Computed values

Crystal  Symmetry  Case  Functional  Remark  Result
HfZr2N3  P-3m1  Na substituting for Hf, 12.5% Na  RPBE  -  D(E) averaged from about 0.4 eV below to about 0.4 eV above EF 0.298 states/eV per atom
Hf3Se5Te  P3m1, #156  -  PBE+D3(BJ)  -  D(E) averaged from about 0.4 eV below to about 0.4 eV above EF 0.146 states/eV per atom
CoAg3Al6  P3m1  Pb substituting for Al (next to 1 Co), 1 in 18  LAK  -  D(E) averaged from about 0.4 eV below to about 0.4 eV above EF 0.274 states/eV per atom
Ge3Si2C  P3m1, #156  antimony atom occupying a silicon lattice site (SbSi) (next to 4 Ge), 1 in 8  rSCAN  -  D(E) averaged from about 0.4 eV below to about 0.4 eV above EF 0.127 states/eV per atom
tantalum tungsten selenide TaWSe4  -  two-dimensional crystal  r²SCAN  -  D(E) averaged from about 0.4 eV below to about 0.4 eV above EF 0.446 states/eV per atom
titanium nitride Ti8N5  P-4m2, #115  neutral carbon interstitial defect (C_i), 26-atom cell  r²SCAN  -  D(E) averaged from about 0.4 eV below to about 0.4 eV above EF 0.536 states/eV per atom
manganese cobalt boride MnCoB2  I-4m2, #119  neutral manganese vacancy defect (VMn), 32-atom cell  PBEsol  -  D(E) averaged from about 0.4 eV below to about 0.4 eV above EF 0.684 states/eV per atom; DOS spin polarization near EF 11.79 %; net spin magnetic moment per cell 8.299 Bohr magnetons; largest local magnetic moment (spin contribution) 1.434 Bohr magnetons
Cu-Al compound CuAl7  P2/m, #10  gallium atom occupying an aluminum lattice site (GaAl) (site 2 of 5), 1 in 28  r2SCAN+rVV10  -  D(E) averaged from about 0.4 eV below to about 0.4 eV above EF 0.359 states/eV per atom
orthorhombic NiGe  Pnma, #62  -  LDA  -  D(E) averaged from about 0.4 eV below to about 0.4 eV above EF 0.305 states/eV per atom
In6Al2N7As  Cm, #8  lead atom occupying an indium lattice site (PbIn) (site 5 of 6), 1 in 12  r²SCAN  -  D(E) averaged from about 0.4 eV below to about 0.4 eV above EF 0.109 states/eV per atom
Li-Cd compound LiCd  R-3m, #166  indium atom occupying a cadmium lattice site (InCd), 12.5% In  PBEsol  -  D(E) averaged from about 0.4 eV below to about 0.4 eV above EF 0.350 states/eV per atom
ThCr2Si2-type BaZn2As2  -  phosphorus atom occupying an arsenic lattice site (PAs), 1 in 10  PBEsol  -  D(E) averaged from about 0.4 eV below to about 0.4 eV above EF 0.074 states/eV per atom
titanium silicide TiSi2  C2/c, #15  indium atom occupying a silicon lattice site (InSi) (12-fold site), 1 in 20  PBE  -  D(E) averaged from about 0.4 eV below to about 0.4 eV above EF 0.287 states/eV per atom
titanium sulfide TiS2  P-3m1, #164  phosphorus atom occupying a sulfur lattice site (PS), 1 in 18  GFN1-xTB (tight binding)  doubtful: it relaxed to a cell whose proportions differ from the given one's by over 8%  D(E) averaged from about 0.4 eV below to about 0.4 eV above EF 0.843 states/eV per atom
Pd  Fm-3m  Ag substituting for Pd, 12.5% Ag  PW91  doubtful  D(E) averaged from about 0.4 eV below to about 0.4 eV above EF 1.285 states/eV per atom
CuS2  Pa-3  Se substituting for S, 12.5% Se  optB88-vdW  -  D(E) averaged from about 0.4 eV below to about 0.4 eV above EF 0.557 states/eV per atom